Simulation summary

| formula | space group | case | method | a [Å] | lattice constant c [Å] |
|---|---|---|---|---|---|
| tetragonal Al4P3As | I-42m | at a (001) biaxial strain of -0.5% | DFT-PBEsol | 5.495 | 11.09 |